1. Zr<sub>3</sub>SnO<sub>8</sub> (zirconium tin oxide) (P-43m): DFT-LDA wavenumber of the lowest-lying optical phonon at the Brillouin zone centre (negative if imaginary) 114.7 cm⁻¹
2. intermetallic HfMnAuRh (F-43m), on the lattice of HfMnRuRh: DFT (PBEsol) wavenumber of the lowest-lying optical phonon at the Brillouin zone centre (negative if imaginary) 114.7 cm⁻¹
3. Ag<sub>2</sub>S<sub>3</sub>SeSiSr (P1): HSE06 hybrid DFT wavenumber of the lowest-lying optical phonon at the Brillouin zone centre (negative if imaginary) 26.86 cm⁻¹
4. intermetallic NbCu<sub>2</sub> (I4/mmm): DFT (PBEsol) wavenumber of the lowest-lying optical phonon at the Brillouin zone centre (negative if imaginary) 157.7 cm⁻¹